Calculated properties

DFT-PBEsol predicts that MnPdNi6 (P4/mmm) has a formation energy per atom of -0.01 eV atom⁻¹.
DFT-r2SCAN predicts that SnPt2Li (P63/mmc, hexagonal) ((0001) biaxial strain, ε = -0.75%) has a volume per atom of 17.5 Å3/atom.
DFT-PBEsol predicts that FeTiSr2O6 (P4/mmm, tetragonal) (at the lattice parameters of Sr2RuFeO6) has a calculated electronic band gap of 0.00 eV.
GLLB-SC gives rutile SnO2 (P42/mnm, tetragonal) ((110) biaxial strain, ε = +1.5%) a conduction-band effective mass of 0.24 m_0. Experimentally, unstrained SnO2 (P42/mnm) has an electron mass of 0.3 m_e (density-of-states).